DFT results

## Mn2Zr2CGe2 (space group I4/mmm)
DFT-PBEsol results
remark: without LO-TO splitting
highest zone-center phonon: 645 cm-1

## Sn₃CdSe₄ (space group No. 166)
PET-OMat-S (machine-learned potential) results
remark: without LO-TO splitting
highest zone-center phonon: 154 cm-1

## CaBaLi₂P₂ (space group No. 164)
PET-MAD-S 1.6+D3(BJ) (machine-learned potential) results
remark: without LO-TO splitting
highest zone-center phonon: 419 cm-1

## HfBaAs₂ (space group No. 166)
DFT-PBEsol results
remark: without LO-TO splitting
highest zone-center phonon: 195 cm-1

## ScMg₄Ca₃ (space group No. 123)
DFT-PBEsol results
remark: without LO-TO splitting
highest zone-center phonon: 229 cm-1

## PtFe₃ (space group No. 194)
SevenNet-0 (machine-learned potential) results
remark: without LO-TO splitting
highest zone-center phonon: 231 cm-1

## SrScPt2Zn (space group I-4m2)
DFT-PBEsol results
remark: without LO-TO splitting
highest zone-center phonon: 256 cm-1

## Ga₂In₂N₃As (space group No. 8)
DFT-PBEsol results
remark: without LO-TO splitting
highest zone-center phonon: 542 cm-1

## Cr₂Sr₃O₈ (space group No. 5)
DFT-PBEsol results
remark: without LO-TO splitting
highest zone-center phonon: 854 cm-1

## HgCdOSe (space group No. 29)
MACE-MPA-0 (machine-learned potential) results
remark: without LO-TO splitting
highest zone-center phonon: 408 cm-1

## Cu₃AuPd₂ (space group No. 123)
DFT-PBEsol results
remark: without LO-TO splitting
highest zone-center phonon: 221 cm-1

## MgScHf (space group P4/nmm)
PET-OMat-S (machine-learned potential) results
remark: without LO-TO splitting
highest zone-center phonon: 247 cm-1

## Hf2ZrCN2 (space group Immm)
PET-OMat-S (machine-learned potential) results
remark: without LO-TO splitting
highest zone-center phonon: 591 cm-1

## MoCsTeO₆ (space group No. 149)
DFT-PBEsol results
remark: without LO-TO splitting
highest zone-center phonon: 695 cm-1

## NiPd₂Te₄ (space group No. 12)
DFT-PBEsol results
remark: without LO-TO splitting
highest zone-center phonon: 187 cm-1

## VWSn (space group I4/mmm)
DFT-r2SCAN results
remark: without LO-TO splitting
highest zone-center phonon: 303 cm-1